According to the study of a defect (r2SCAN, against HSE06's band edges), a Cr$_\text{Ag}$ center in Cu$_3$Ag$_3$P$_2$S$_8$ [P1] has a ΔE$_f$ of the defect at midgap under optimal growth conditions for its formation of 1.78 eV.
According to G0W0@r2SCAN, Ta$_3$ZrLaO$_{11}$ [P6$_3$22] has a bandgap calculated with G0W0 of 5.70 eV.
According to r2SCAN meta-GGA, a neutral Mg vacancy in MgIr2Si [P4/mmm] has a vacancy-induced Δμ$_{tot}$ of 0.00 Bohr magnetons.
According to r2SCAN meta-GGA, the (1 1 0) face of Cr3Si-type PtMo$_3$ has a surface energy γ of 2.98 J m⁻².
At the r2SCAN meta-GGA level, Cu8As [I4/mmm] shows a shear modulus μ of 45 GPa and an E of 124 GPa.
At the r2SCAN meta-GGA level, Al$_6$CoFe$_5$ [P2/m] shows a lowest energy change on exchanging the positions of two dissimilar atoms of 0.09 eV.
According to r2SCAN meta-GGA, HfSc$_3$Si$_8$ [Pmm2] has an elongation of the equilibrium crystal shape of 1.09, an equilibrium crystal shape (ECS) flatness of 1.014, an area fraction of the dominant facet family in the Wulff shape of 27 %, an area-averaged γ of the equilibrium crystal shape (ECS) of 1.44 J m⁻², an E$_f$ of a 5 nm nanoparticle of -0.340 eV per atom and a sphericity of the Wulff shape of 0.95.
At the r2SCAN+rVV10 level, AuHg$_8$Cu$_{16}$Si$_7$Te$_{24}$S$_8$ [P1] shows a ρ$_{calc}$ of 6.49 g/cc, a crystal binding energy relative to isolated atoms of 3.21 eV per atom and a D(E$_F$) of 0.17 per eV per atom.